crystal & symmetry & case & functional & remark & tilt of the defect C atom's oscillation direction away from the c-axis [degrees] \\
\hline
β-Si3N4 & P63/m & C on Si's site next to Ge on Si's site, charge 0, Cs symmetry, local vibrational mode: the 4th highest of 4, in a phonon gap & r2SCAN meta-GGA & may lie within the host's longitudinal optical band & 57 \\